Calculated properties

crystal & symmetry & system & functional & remark & result \\
\hline
Na$_{2}$B$_{3}$N$_{3}$Se & P321, No. 150 & - & r2SCAN+rVV10 & - & ΔE$_{f}$ -1.3 eV atom⁻¹ \\
IrAc & Cmcm, No. 63 & - & GGA-PBE & - & ΔE$_{f}$ -0.6 eV atom⁻¹ \\
GeO2, doped with 10^15 cm⁻³ In, grown at 1200 °C with anion share 1 and 10^0 bar of hydrogen, annealed at 1000 °C & - & - & HSE (33% exact exchange) with charged-cell correction & hydrogen from H2 or its compound with the anion, whichever gives it the lower chemical potential & acceptor energy level 0.609 eV \\
YLiTe$_{2}$ & P3m1, No. 156 & - & r2SCAN+rVV10 & - & ρ$_{calc}$ 4.67 g/cc; E$_{compound}$ − E$_{competing}$ phases 29 meV atom⁻¹; cohesive energy per atom 4.24 eV atom⁻¹ \\
Pd$_{2}$RaP$_{2}$ & P4/nmm, No. 129 & (102) slab & r²SCAN & - & γ$_{surf}$ 0.6 J/m² \\
TlPd & Pm-3m, No. 221 & (110) slab & r2SCAN+rVV10 & - & γ$_{surf}$ 0.8 J/m² \\
ScPb & Fm-3m & - & r2SCAN+rVV10 & - & ΔE$_{f}$ -0.3 eV atom⁻¹ \\
LuSc(PO4)2 & I-4m2 & - & HSE & - & calculated E$_{g}$ (direct) 6.66 eV \\
WK$_{3}$P$_{3}$ & P2$_{1}$3, No. 198 & - & r2SCAN+rVV10 & - & ΔE$_{f}$ -0.1 eV atom⁻¹ \\
ThNF & Pnma, No. 62 & - & r²SCAN & - & ΔE$_{f}$ -3.0 eV atom⁻¹ \\
Ti2Cu3P4 & Pm & - & r²SCAN & - & atomic volume 15 Å^3/atom \\
Cs3TlV2O6F2 & P-3m1 & - & r²SCAN & - & ΔE$_{f}$ -2.5 eV atom⁻¹ \\
Br|Si3|H at −2.6% strain with 5×10¹² electrons per cm² & - & - & VASP (PBE, rigid bands) & - & electric-field-induced change in E$_{g}$ 28 meV \\
NiTh & I4$_{1}$/amd, No. 141 & - & GGA-PBE & - & ρ$_{calc}$ 11.18 g/cc; E$_{compound}$ − E$_{competing}$ phases 30 meV atom⁻¹; cohesive energy per atom 5.94 eV atom⁻¹; total DOS at the Fermi energy 0.98 per eV per atom \\
Si: the Si(001) surface with 2 Cl and 2 Ge added, structure a6615d & - & - & our DFT code (PBEsol) & - & energy relative to the starting structure -1.27 eV \\
Na2Y(CO3)2(OH) & C2/c & - & r²SCAN & - & ρ$_{calc}$ 3.02 g/cc; E$_{compound}$ − E$_{competing}$ phases 4 meV atom⁻¹; cohesive energy per atom 5.51 eV atom⁻¹ \\